r²SCAN+rVV10 run on aminated monoclinic HfO2(001), with 3.8 bridging NH2 and 3.8 bridging OH per nm², etch step *Hf + *NH2 + HF(g) + H2O(g) → *Hf-F + H2O(g) + NH3(g) (HF turning NH2 into NH3, with H2O as the proton's relay), 1.06 nm² cell (remark: the surface is metastable, as it has a lower form) finished: N-Hf distance at the transition state (a bond that the reaction breaks, longer of two) = 2.51 Å, lower bound on the transition state's imaginary frequency = 307 cm-1